Calculated properties

At the r2SCAN+rVV10 level, RbKMnSe2S [C2/m] shows a hole mass (along c) of 3.1 m_e and a hole mass (along b) of 11 m_e.
At the r2SCAN+U level, natisite-type lithium vanadyl silicate shows a hole mass (in the ab plane) of 47 m_e and a hole mass (along c) of 40 m_e.